{"compound": "GeSiY2", "space_group": "#38", "method": "MACE-MPA-0 (machine-learned potential)", "shear modulus (Hill average) [GPa]": 58.20, "Young's modulus (Hill average) [GPa]": 139.9, "Poisson's ratio (Hill average)": 0.202, "longitudinal speed of sound in a polycrystal [km/s]": 5.495, "transverse speed of sound in a polycrystal [km/s]": 3.358, "elastic Debye temperature [K]": 391.6}